We ran LAK on r²SCAN geometries on an O atom (bonded to 1 In, 1 Ga and 1 Zn; to 1 In, 1 Ga and 2 Zn without the defect; 2.41 Å from the defect) at an O vacancy holding one H (charge -1; as H on metal; the missing O was bonded to 1 In, 1 Ga and 2 Zn; nearest metals Ga at 1.7 Å, Zn at 1.9 Å, In at 2.4 Å, Zn at 2.5 Å and Ga at 3.5 Å) in a-InGaZnO4 cooled at a rate of 3 × 10¹² K/s (remark: such values missed their lab check; a learned potential made the glass; it may ionize in a larger cell; metals trap two of the electrons, and in HSE06 such forms are almost never as stable as charge +1) and found that its C_Q (e²qQ/h) of ¹⁷O is -2.82 MHz.